Simulation summary

Formula  Space group  Method  Result
Ba3SrMg8  #156  r2SCAN  elastic constant (C11) 43.4 GPa; elastic constant (C12) 15.9 GPa; elastic constant (C13) 10.0 GPa; elastic constant (C33) 52.6 GPa; elastic constant (C44) 13.1 GPa; elastic constant (C14) 0.8 GPa
CuAlSeS  #24  GW (G0W0 from r²SCAN)  quasiparticle weight at valence top 0.72; quasiparticle weight at conduction bottom 0.80
MnPdZn2  Fm-3m  r2SCAN  states at the Fermi level per eV per atom of its element (Mn 3d) 0.42; states at the Fermi level per eV per atom of its element (Pd 4d) 0.15; states at the Fermi level per eV per atom of its element (Zn 3d) 0.007
SrBi3Fe3TiO12  #146  r2SCAN  Neel temperature 361 K; mean field temperature 668 K; Curie Weiss temperature -655 K; magnon bandwidth 103 meV; fastest magnon speed 9.0 km/s; slowest magnon speed 4.8 km/s
Sr2Sb2O7  Imma  r2SCAN  volume 13.6 Å³/atom
InZrS2  #166  r²SCAN+rVV10  interband ε2 (0.5 eV) 15; interband ε2 (0.75 eV) 17; interband ε2 (1 eV) 22; interband ε2 (1.25 eV) 9.7; interband ε2 (1.5 eV) 5.1; interband ε2 (2 eV) 3.2
Mg2Ga9Al  #123  r2SCAN  width of hyperbolic range 0.00 eV; mean interband ε2 from 800 to 2500 nm 110
Sc6PdSn2  P-62m  r2SCAN  absorption of a small sphere in water (400 to 700 nm) 18 μm²/μm³; absorption of a small sphere in water (700 to 1350 nm) 7.0 μm²/μm³
GaGeTe3  #36  r²SCAN+rVV10  field gradient Vzz (Ga) -2.73 ×10²¹ V/m²; field gradient's asymmetry (Ga) 0.14; quadrupole coupling size (Ga) 11.3 MHz; highest NQR line (Ga) 5.67 MHz; field gradient Vzz (Ge) -0.84 ×10²¹ V/m²; field gradient's asymmetry (Ge) 0.96
Y2Pt3AlSi4  #115  r2SCAN  mean Bader basin volume (Y) 14.8 Å³; mean Bader basin volume (Pt) 25.3 Å³; mean Bader basin volume (Al) 7.0 Å³; mean Bader basin volume (Si) 14.7 Å³
Fr2TlLaCl6  Fm-3m  r²SCAN+rVV10 shifted to the HSE06 gap  refractive index at long wavelengths 1.72; electronic permittivity 2.96; refractive index at 589 nm 1.75; Abbe number 32; onset of direct absorption at 1 per μm 5.05 eV; computed onset above band gap 0.40 eV
tribasic barium phosphate (Ba3(PO4)2)  #14  r2SCAN  electrons per atom (filled shells, Ba 5p) 5.9; band centre from the valence band top (filled shells, Ba 5p) -10.51 eV; electrons per atom (filled shells, P 3p) 1.1; band centre from the valence band top (filled shells, P 3p) -4.36 eV; electrons per atom (filled shells, O 2p) 5.2; band centre from the valence band top (filled shells, O 2p) -2.13 eV